DFT results

BaZrIr6Si4 (space group P6/mmm); LDA; density of states within about 0.4 eV of the Fermi level: 0.392 states/eV per atom
RhCo3 (space group P-6m2), +2.4% uniaxial strain along [0001]; PBEsol; density of states within about 0.4 eV of the Fermi level: 1.155 states/eV per atom; largest spin moment on one atom: 1.635 μB; energy relative to the unstrained cell: 7.230 meV/atom; uniaxial stress, positive in tension: 8.677 GPa
MgHgTe10 (space group C2/m), at 4 GPa; PBE+SOC; density of states within about 0.4 eV of the Fermi level: 0.384 states/eV per atom
V2TaNbO8 (space group C2/m, no. 12); PBEsol; density of states within about 0.4 eV of the Fermi level: 0.529 states/eV per atom; spin polarisation near the Fermi level: 86.51 %; largest spin moment on one atom: 1.652 μB
Zr3Mo3C4Si2 (space group P-3m1, no. 164); PBE; density of states within about 0.4 eV of the Fermi level: 0.490 states/eV per atom
LiV2O4 (space group P21/m, no. 11), ε = -4.5% along [001], all other strain components zero; PBE; density of states within about 0.4 eV of the Fermi level: 0.509 states/eV per atom; spin polarisation near the Fermi level: 90.41 %; largest spin moment on one atom: 1.114 μB
Re2MoO9 (space group P4/mmm, no. 123); PBE; density of states within about 0.4 eV of the Fermi level: 0.165 states/eV per atom
Sc3NiSi3 (space group C2/m, no. 12), ε_biax = -4.5% in the (001) plane, all other strains zero; PBE; density of states within about 0.4 eV of the Fermi level: 0.555 states/eV per atom
WReS2Se2 (space group Pm, no. 6); LDA; density of states within about 0.4 eV of the Fermi level: 0.185 states/eV per atom
Bi2Se (space group P-3m1, no. 164); r2SCAN (remark: doubtful); density of states within about 0.4 eV of the Fermi level: 0.447 states/eV per atom
Pt4AlTlP3I3 (space group P3m1); PBE; density of states within about 0.4 eV of the Fermi level: 0.426 states/eV per atom
spinel Co2SiO4, biaxially strained by -1.5% in the (001) plane; PBE (remark: doubtful: the average over energy may be far from the value at the Fermi level itself, and can even change the other way); density of states within about 0.4 eV of the Fermi level: 0.566 states/eV per atom